Simulation summary

compound; symmetry; system; method; remark; result
orthorhombic MoGe2 (molybdenum digermanide); Pnma, no. 62; (100) surface, thickness t = 9.5 Å; PBEsol; -; "average nearest-neighbor distance 2.572 angstrom; slab thickness between the outermost nuclei 8.441 angstrom; shortest nearest-neighbor distance 2.540 angstrom"
Heusler Ru2TiSn; Fm-3m; (110) surface, 6.6 Å film; r2SCAN; -; "average nearest-neighbor distance 2.617 angstrom; slab thickness between the outermost nuclei 4.945 angstrom; shortest nearest-neighbor distance 2.582 angstrom"
orthorhombic MgCdZn2O4(010) surface; Amm2, no. 38; thickness t = 12.0 Å; r2SCAN; -; "average nearest-neighbor distance 1.947 angstrom; slab thickness between the outermost nuclei 10.66 angstrom; shortest nearest-neighbor distance 1.887 angstrom"
4H-cadmium iodide; -; two-dimensional (2D) nanosheet, 1-layer; PBE+D3(BJ); -; "average nearest-neighbor distance 3.002 angstrom; distance between the outermost atomic planes 3.475 angstrom; a-axis length 4.241 angstrom"
layered hexagonal aluminum nitride(11-20) surface; -; thickness t = 16.5 Å; PBEsol; -; "average nearest-neighbor distance 1.896 angstrom; slab thickness between the outermost nuclei 14.94 angstrom; shortest nearest-neighbor distance 1.872 angstrom"
δ′-Ti2N; I41/amd; (110) surface, 7.3 Å film; PBEsol; -; "average nearest-neighbor distance 1.987 angstrom; slab thickness between the outermost nuclei 5.717 angstrom; shortest nearest-neighbor distance 1.916 angstrom"
rhombohedral MnFePtNi(11-20) surface; R3m, no. 160; thickness t = 4.0 Å; PBEsol; not the ground state; "average nearest-neighbor distance 2.443 angstrom; slab thickness between the outermost nuclei 2.877 angstrom; shortest nearest-neighbor distance 2.249 angstrom"
monoclinic Sc5AlN6(100) surface; C2/m, no. 12; thickness t = 20.1 Å; PBE; -; "average nearest-neighbor distance 2.174 angstrom; slab thickness between the outermost nuclei 17.73 angstrom; shortest nearest-neighbor distance 2.101 angstrom"
bcc molybdenum(111) surface; -; thickness t = 4.5 Å; PBEsol; -; "average nearest-neighbor distance 2.450 angstrom; slab thickness between the outermost nuclei 3.095 angstrom; shortest nearest-neighbor distance 2.390 angstrom"
monoclinic InGa3AlAs5(010) surface; Cm, no. 8; thickness t = 6.2 Å; PBE; -; "average nearest-neighbor distance 2.500 angstrom; slab thickness between the outermost nuclei 4.826 angstrom; shortest nearest-neighbor distance 2.453 angstrom"
CrTaO4; Cmmm; (100) surface, 9.8 Å film; PBE; -; "average nearest-neighbor distance 1.924 angstrom; slab thickness between the outermost nuclei 8.913 angstrom; shortest nearest-neighbor distance 1.832 angstrom"
rhombohedral CuInSSe(11-20) surface; R3m, no. 160; thickness t = 6.0 Å; PBE; -; "average nearest-neighbor distance 2.365 angstrom; slab thickness between the outermost nuclei 4.410 angstrom; shortest nearest-neighbor distance 2.228 angstrom"